Calculated properties

Li₂MgBr₄ (Cmmm, orthorhombic), uniaxially strained by +1.6% along [010] / DFT (r2SCAN) / energy relative to the unstrained cell 0.504 meV/atom / uniaxial stress, positive in tension 0.442 GPa